* Cs<sub>3</sub>BaMg<sub>2</sub>H<sub>9</sub> [P-3m1]: r²SCAN electron DOS effective mass 1.1 mₑ, effective density of states for electrons at T = 300 K 2.9e+19 cm⁻³, energy distance from the lowest conduction band to the next 0.66 eV, m<sub>h</sub> 1.0 mₑ, m<sub>dh</sub>* 4.0 mₑ, N<sub>v</sub> at 300 K 2e+20 cm⁻³
* LiPbYS<sub>3</sub> [C2/m]: r²SCAN calculated min. direct gap 2.14 eV, calculated band gap with SOC 1.79 eV
* SrPtBr<sub>4</sub> [I-4m2]: r2SCAN+rVV10 per-atom electron population of the occupied Pt(5d) states 8.8, VBM-referenced center of mass of the occupied Pt 5d partial DOS -1.75 eV, per-atom electron population of the occupied Br(4p) states 5.5, VBM-referenced center of mass of the occupied Br 4p partial DOS -2.60 eV
* K2HgNp3O12 [C2/m]: HSE calculated energy gap 2.67 eV